Simulation summary

Formula	Space group	Method	Result	measured
LaY5Nb2O14	C2/m	SevenNet-0+D3(BJ) (machine-learned potential)	Hill-averaged shear modulus GH 73.57 GPa; VRH-averaged elastic modulus E 187.3 GPa; max. Γ phonon freq. (computed cell) 825.8 cm-1	-
cubic perovskite BaSnO₃	-	MACE-MPA-0+D3(BJ) (machine-learned potential)	Hill-averaged shear modulus GH 87.54 GPa; VRH-averaged elastic modulus E 217.4 GPa; elastic stiffness coefficient c11 264.3 GPa; elastic stiffness coefficient c12 78.50 GPa; elastic stiffness coefficient c44 84.14 GPa; VRH Poisson's ratio 0.242	shear modulus = 99.9 GPa (cubic, ceramic), Young's modulus = 244 GPa (ceramic, 298 K, 95% dense), Poisson's ratio = 0.22 (cubic, ceramic, 298 K, about 95% dense, derived from measured E and G)